{"compound": "Ga₃AlAs₃Sb (010) surface", "space_group": "Cm", "system": "thickness t = 6.1 Å", "method": "HSE06@PBE", "calculated energy band gap [eV]": 0.64}